- zinc-blende gallium monoarsenide, V_As-C_As complex, net spin 1 μB at charge -1 and 0 μB at charge -2: DD-r2SCAN (remark: one charge is never the lowest (negative U); the pair isn't bound at some charges) mass-weighted displacement ΔQ between the charge states (-1/-2) 9.87 amu^½ Å, largest displacement of an atom between the charge states (-1/-2) 0.71 Å
- clean anatase TiO2(101) surface, ordered monolayer of the thiol C11H25NS (R-SH → RS* + H*, R = 11-aminoundecyl, H* on a surface anion), 5.17 molecules per nm², 2 per cell: optB88-vdW on rev-vdW-DF2 geometries (remark: not checked against measurements; protons moved, so the layer isn't quite the equation's product) reaction energy per molecule (from the uncoated surface and the gas, negative if favourable) -2.20 eV
- diamond-cubic germanium in Fd-3m, F_i-V_Ge complex, net spin 2 μB at charge -1 and 1 μB at charge -2: DFT-HSE06 (remark: the spin is unsure; a lower electronic state was found; from an extrapolated curve; such barriers missed their lab check, and real ones can be far lower) classical capture barrier from the configuration-coordinate curves (electron capture at charge -1) 0.01 eV, Marcus capture barrier (electron capture at charge -1) 0.01 eV, Marcus capture barrier (hole capture at charge -2) 0.22 eV
- aluminum- and titanium-doped Pca2_1 Hf0.5Zr0.5O2 with the two dopants on 6.25% and 3.12% of the cation sites respectively and 1.56% of the O sites vacant for charge compensation, stress-free, one quasi-random Zr15Hf14Al2TiO63 cell: r2SCAN+rVV10 (remark: not checked against measurements) lattice constant a 5.245 Å, lattice constant b 5.007 Å, lattice constant c 5.049 Å
- β-gallia, Cl_O-Ca_Ga complex, charge +2, spin 1, on the Ga site with 4 O at a mean 1.84 Å and the O site with 3 Ga at a mean 1.91 Å, about C1 symmetry, nucleus: O with 2 Ga at 1.89 to 2.00 Å and 1 Ca at 2.18 Å, with the most spin: PBEsol on HSE06 geometries isotropic ¹⁷O hyperfine coupling a -12.6 MHz, axial ¹⁷O hyperfine coupling b (A∥ = a + 2b) -42.0 MHz, quadrupole coupling eQVzz/h of ¹⁷O -7.15 MHz, net spin on the atom (in its Voronoi cell) 0.564 electrons
- Ga-site vacancy close to the interface of SiO2 on the polar GaN faces, 3.9 Å into the GaN from interface 2, the N face, (000-1), of GaN against SiO2, at a site bonded to 4 N: DFT-HSE06 (remark: one site in one model; the defect moves or rebonds away from this site) net spin moment (charge state +3) 0.00 μB, shortest distance across the vacancy, N-N (charge state +3) 1.26 Å
- elemental silicon in Fd-3m, ruthenium interstitial at the 90° Shockley partial, Burgers vector 1/6⟨112⟩, line along ⟨110⟩, glide plane (111), core structure: glide set, with the single-period reconstruction, one defect per 15.4 Å of line: DFT-r2SCAN (remark: this method missed its lab check) binding energy to the dislocation (positive if they attract, charge 0) 1.14 eV
- wurtzite-type GaN with calcium substituted on 8.33% and zirconium on 8.33% of the cation sites, (0001) film at -2% biaxial strain, one quasi-random Ga40Ca4Zr4N48 cell, lowest unconstrained path found for polarization reversal in 48 formula units: DFT (LDA) (remark: not checked against measurements) switching barrier 102.2 meV per formula unit